{"compound": "Y₃Sc₃CuTe₂", "space_group": "#189", "method": "r2SCAN meta-GGA", "wavelength (dip in reflectance) [nm]": 490, "reflectance (dip in reflectance) [%]": 34}